Crystal; Case; Functional; Shortest I–Si bond length between adsorbate and surface [Å]
atomic I adsorbed on Si-terminated IrSi(011) (axes b < a < c) precovered with 4.4 PF3 per nm²; 1.57 nm² cell; rev-vdW-DF2; 2.54
atomic I adsorbed on Ni/Si-terminated NiSi(111) precovered with 0.6 iPr-dad per nm²; 1.54 nm² cell, iPr-dad: 1,4-diisopropyl-1,4-diazabutadiene; rev-vdW-DF2; 2.54